compound; space group; theory; result
Nb3RhCo4Ir4; P2/m; PET-OMat-S (machine-learned potential); lowest ω_opt(Γ) (< 0 if imaginary) 92.27 cm-1
CaCd2SSe2; Imm2; DFT (PBEsol); "lowest ω_opt(Γ) (< 0 if imaginary) 37.54 cm-1; mean high-frequency relative permittivity 5.853; mean long-wavelength refractive index 2.419"
Co₂Rh₃Al₃; P4/mmm; DFT (r2SCAN); lowest ω_opt(Γ) (< 0 if imaginary) 102.4 cm-1
CaPt₂GaSi; P4/nmm; MACE-MPA-0 (machine-learned potential); lowest ω_opt(Γ) (< 0 if imaginary) 44.78 cm-1